First-principles data

VCrW (Fmm2) | WC (remark: doubtful: it includes the strain energy of another functional's geometry) | V2W–Cr2W mixing energy (I4/mmm endmembers as reference) -71.77 meV atom⁻¹